Computed values

crystal & symmetry & method & remark & mixing energy relative to GaAlGeO$_5$ and GaAlSiO$_5$ in the Pc structure [meV atom⁻¹] \\
\hline
triclinic Ga$_4$Al$_4$Si$_3$GeO$_{20}$ & P1, no. 1 & HSEsol & doubtful: it includes the strain energy of another functional's geometry & 2.485 \\
triclinic Ga$_4$Al$_4$SiGe$_3$O$_{20}$ & P1, no. 1 & PBEsol & doubtful: it includes the strain energy of another functional's geometry & 1.007 \\